{"formula": "Pd2Si (palladium silicide)", "sg": "#194", "case": "at 16 GPa", "xc": "PBE", "density of electronic states g(E) within roughly 0.2 eV on either side of the Fermi level [states/eV per atom]": 0.419}